Calculated properties

crystal & system & theory & remark & result \\
\hline
aqueous cleavage of the Si-H bond in SiH(NH$_2$)$_2$-H (cluster model of H-rich nitride or polysilazane) by OH⁻ & 1 M etchant, 3 more waters treated explicitly, associative channel & ωB97M-V/SMD//B3LYP-D4 & this method missed its lab check & Gibbs free energy barrier at 25 °C (largest rise from the reactants or any preceding minimum) 58.1 kJ/mol; log₁₀(k$_{TST}$/s⁻¹) per bond (25 °C, [etchant] = 1 M) 2.6; base-10 logarithm of the second-order rate constant per bond in L/(mol·s) from the Eyring equation at 25 °C and infinite dilution 2.6 \\
aqueous cleavage of the Ga-O bond of Ga(OH)2(H2O)-OIn(OH)2(H2O) (a cluster model of an oxide of In, Ga, Zn or Sn, such as IGZO or ITO) by HF2⁻ & microsolvated by 3 additional H2O, etchant at 1 M, associative route (new group binds the metal first), not the lowest identified & ωB97M-V/C-PCM//B3LYP-D4 & this method missed its lab check; the metal has fewer neighbors than in many solids, so may react far more easily than its film; the metal may hold too few waters; ωB97M-V's barriers on metals are below measured ones; forms with a further bridge, which can be much lower, were left out & Gibbs free energy barrier at 25 °C (largest rise from the reactants or any preceding minimum) 39.1 kJ/mol \\